First-principles data

formula  case  functional  remark  ⁷³Ge hyperfine principal value A1 (ordered by increasing magnitude) [MHz]  ⁷³Ge hyperfine principal value A2 (ordered by magnitude) [MHz]  ⁷³Ge principal hyperfine coupling constant (largest in magnitude) [MHz]
germanium (Ge)  substitutional sulfur impurity next to interstitial oxygen (S_Ge–O_i), at the measured lattice, charge +1, spin 1/2, about C1 symmetry, nucleus: Ge with 4 Ge at 2.43 to 2.45 Å, 2.43 Å from the atom with the most spin  HSE06 hybrid DFT  rough, as it's sensitive to the k-mesh; the isotropic part lacks core polarization  -5.90  -6.86  -10.9